TASK predicts that O-deficient site (V_O) with added N close to the a-SiO$_2$/a-InGaZnO$_4$ interface (d$_{int}$ = 0.3 Å (in a-SiO$_2$, from interface #1)) (remark: one site in one model; a metastable level in HSE06; the defect moves or rebonds away from this site; includes a wider rearrangement of the stack; the same calculation in HSE06 missed its lab check) has a trap energy E$_T$ − E$_V$ for the +3/+2 transition, with respect to the a-InGaZnO$_4$ valence band of 1.36 eV.
HISS predicts that substitutional C on an O site near the amorphous Al$_2$O$_3$/amorphous InGaZnO$_4$ interface (d$_{int}$ = 0.1 Å (in a-InGaZnO$_4$, from interface #2)) (remark: one site in one model; a metastable level in HSE06; the glass itself may hold the carrier; includes a wider rearrangement of the stack; an unsure charge correction; its depth differs with its charge; the same calculation in HSE06 missed its lab check) has a trap energy E$_T$ − E$_V$ for the +3/+2 transition, with respect to the a-InGaZnO$_4$ valence band of 3.27 eV.
HSE06 predicts that O interstitial near the amorphous HfO$_2$/amorphous InGaZnO$_4$ interface (within amorphous InGaZnO$_4$ at 5.9 Å from interface 2, bonding changes from 1 In + 1 O + 1 Zn at charge 0 to 1 Ga + 1 In + 1 Zn at charge -2) (remark: one site in one model; a metastable level; the glass itself may hold the carrier; its depth differs with its charge; this method missed its lab check) has a trap energy E$_T$ − E$_V$ for the 0/-1 transition, with respect to the a-InGaZnO$_4$ valence band of 2.38 eV, a thermodynamic transition level (0/-1), energy below the conduction band minimum of amorphous InGaZnO$_4$ of 0.25 eV, a trap energy E$_T$ − E$_V$ for the 0/-1 transition, with respect to the a-HfO$_2$ valence band of 1.82 eV and a thermodynamic transition level (0/-1), energy below the conduction band minimum of amorphous HfO$_2$ of 3.73 eV.